Simulation summary

Crystal & Space group & Functional & Formation energy per atom [eV atom⁻¹] \\
\hline
WCl$_3$ (tungsten chloride) & Pm-3m, cubic & r2SCAN+U+rVV10 & -0.77 \\